Simulation summary

| crystal | symmetry | theory | result |
|---|---|---|---|
| Ta$_{3}$Te$_{2}$ | I4/mmm | PBEsol | logarithmic mean energy of the phonons that couple, with spin-orbit coupling 12.4 meV; London penetration depth without defects, with spin-orbit coupling 60 nm; coherence length without defects, with spin-orbit coupling 747 nm; product of λ and the phonons' mean square energy, with spin-orbit coupling 94 meV² |
| Sr$_{3}$Ir$_{4}$Ga$_{4}$ | I$\bar{4}$3m | PBEsol | logarithmic mean energy of the phonons that couple, with spin-orbit coupling 11.6 meV; London penetration depth without defects, with spin-orbit coupling 114 nm; coherence length without defects, with spin-orbit coupling 206 nm; spread of the superconducting gap over the Fermi surface, with spin-orbit coupling 17 %; product of λ and the phonons' mean square energy, with spin-orbit coupling 105 meV² |